Calculated properties

formula & space group & system & functional & remark & result \\
\hline
orthorhombic-phase (100) Hf$_{0.5}$Zr$_{0.5}$O$_{2}$ on top of a-SiO$_{2}$ & - & Zr atom (bonded to 7 O at 2.00 to 2.33 Å; 3.0 Å from the defect's centre; 1.1 Å into the orthorhombic Hf0.5Zr0.5O2 from the interface) at interstitial H (charge +1; 1.4 Å into the amorphous SiO2 from the interface) in a stack & PBEsol ΔSCF on HSE06 geometries & atoms' shifts narrowly missed their lab check; one small model of the interface; the alloy is an ordered stand-in & core-level Zr 3d binding-energy shift (relative to the mean line inside the orthorhombic Hf0.5Zr0.5O2 without the defect) 0.56 eV; initial-state part of the Zr 3d shift (relative to the mean line inside the orthorhombic Hf0.5Zr0.5O2 without the defect) 0.47 eV; final-state (screening) part of the Zr 3d shift (relative to the mean line inside the orthorhombic Hf0.5Zr0.5O2 without the defect) 0.09 eV \\
α-cristobalite SiO$_{2}$(101) with OSiMe3 and OH coverages of 2.4 and 2.4 nm⁻² & - & O atom (in O2; bonded to O, and to C of the surface; accepting an H bond from O) of reacted O2 (turned into CH3O2 (with CH3 from the slab, on Si)), surface concentration Γ = 0.61 nm⁻² & r²SCAN on r²SCAN+rVV10 geometries & one of several forms of this termination; other products may be lower; less sure, as electrons probably drifted into a level that the hole pulls down & Bader charge of O (with the core hole, counting its charge) -0.36 e; adsorbate's gain of Bader electrons with the core hole (which overstates the charge transfer) 0.47 \\
adsorbed-state dissociation Ir(CH$_{3}$NC(CH$_{3}$)NCH$_{2}$)* → Ir* + CH$_{3}$NC(CH$_{3}$)NCH$_{2}$* on IrAl(110) terminated by both Al and Ir & - & - & RPBE//rev-vdW-DF2 & this method puts whole depositions too far uphill & reaction energy (each species adsorbed separately) 0.05 eV \\
clean (001) surface of silicon with 2×1 periodicity & - & reaction SiH4(g) → SiH3* + H* (dissociative adsorption; SiH3 goes to the Ge atom and H to the Si atom) at the two atoms of one dimer (bare Si and bare Ge), periodic surface cell, 2.36 nm² & r²SCAN+rVV10 & - & zero-point correction to the activation barrier (from the adsorbed state) -0.02 eV; zero-point correction to the transition-state energy (relative to the separated reactants) 0.02 eV; zero-point correction to the adsorption energy before reaction 0.05 eV; zero-point correction to the reaction energy (from the separated reactants to the product) 0.06 eV \\
isolated neutral Co–W atom pair & - & lowest electronic state found, relative to the separated-atom limit & scalar-relativistic Hartree-Fock & not checked against measurements; lacks spin-orbit coupling, which matters here & interaction energy (1 Å apart) 135.6 eV; interaction energy (1.1 Å apart) 82.88 eV; interaction energy (1.2 Å apart) 51.82 eV; interaction energy (1.3 Å apart) 33.63 eV; interaction energy (1.4 Å apart) 22.97 eV; interaction energy (1.5 Å apart) 16.64 eV \\
dissociation of SnF$_{4}$(OH$_{2}$) into SnF$_{3}$(OH$_{2}$) and F in the gas phase & - & - & PBE0-D3(BJ)//ωB97X-D3(BJ) & not checked against measurements & bond dissociation energy at 0 K 4.54 eV \\
gas-phase reaction Ti(N(CH3)2)2Cl2 → Ti(CH3NCH2)Cl2 + HN(CH3)2 & - & - & RPBE//PBE0-D3(BJ) & the same calculation in ωB97M-V missed its lab check on main-group barriers; the saddle lies below the separated products & activation enthalpy at 298 K (one step) 148.7 kJ/mol \\
HfZrO$_{4}$ (HZO) & Pc & Hf-site Al ($\mathrm{Al_{Hf}}$), polar orthorhombic phase, Hf and Zr in alternate (001) planes, charge -1, atom: O with 1 Hf at 2.01 Å and 2 Zr at 2.02 to 2.13 Å, 2.8 Å from the defect & r²SCAN ΔSCF & such values missed their lab check & core-level O 1s binding-energy shift (relative to the same site in the perfect crystal) -0.67 eV; core-level O 1s binding-energy shift (relative to the mean over O's sites in the perfect crystal) -0.45 eV; initial-state part of the O 1s shift (relative to the same site in the perfect crystal) -0.69 eV; final-state (screening) part of the O 1s shift (relative to the same site in the perfect crystal) 0.02 eV \\
reduced-density amorphous InGaZnO$_{4}$ (ρ = 5.53 g cm⁻³) & - & O atom (neighbours Ga at 1.92 Å (which has 4 O), Zn at 1.98 Å (4 O), In at 2.27 Å (4 O), In at 2.33 Å (6 O); 3.16 Å from the defect) at an O vacancy (charge +1; the missing O was bonded to 1 In, 1 Ga and 1 Zn; nearest metals In at 2.3 Å, Zn at 2.3 Å, Ga at 2.6 Å, Zn at 3.2 Å and Zn at 3.4 Å) & LAK on r²SCAN geometries & a learned potential made the glass; it may ionize in a larger cell & net s spin on the atom (in its PAW sphere) 0.008 electrons; net p spin on the atom (in its PAW sphere) 0.043 electrons \\
isolated Ru adatom on the bare GaAs(110) surface & - & - & transition-state theory on r²SCAN+rVV10 & this method missed its lab check on barriers; it lies within the top layers, so is no ordinary adatom; functionals disagree on its spin & rate per path of hopping in the second easiest direction (25 °C) 6.6e-21 s⁻¹; rate per path of hopping in the second easiest direction (100 °C) 2.3e-14 s⁻¹; rate per path of hopping in the second easiest direction (250 °C) 6.6e-07 s⁻¹; rate per path of hopping in the second easiest direction (400 °C) 0.0089 s⁻¹ \\
the reaction ring-C5* → CCCCC* on Rh(211) & - & ring-C5: a ring of bare carbon atoms & optB88-vdW//rev-vdW-DF2 & the same calculation in rev-vdW-DF2 missed its lab check; the surface itself rearranges & activation barrier from the adsorbed reactant 0.60 eV \\
Si$_{2}$Cl$_{6}$ on F-terminated wurtzite ZnO(10$\bar{1}$0), 11.9 F per nm² & - & coverage 0.75 per nm², reacted: split into Si2Cl4 (on F and O) and 2 × Cl (on Zn), 2 Si-Cl bonds opened & RPBE-D3//r²SCAN+rVV10 & not checked against measurements; the surface is metastable, as it has a lower form; other products may be lower & reactive adsorption energy from the gas (negative if exothermic) -0.77 eV \\